Simulation summary

Task: estimate the BEEF-vdW result for MnPdAu4Ni6 [Pmm2] (remark: doubtful: it includes the strain energy of another functional's geometry).
Answer: MnPd5Ni6–MnAu5Ni6 mixing energy (Pmm2 endmembers as reference) -9.309 meV per atom